Calculated properties

## trigonal Zr3Hf2S7Se3 in P3m1
rev-vdW-DF2 results
formation enthalpy: -1.6 eV atom⁻¹

## Fe2Pt3Ni2 in C2/m
MACE-MPA-0 (machine-learned potential) results
mean atomic volume: 13 A^3/atom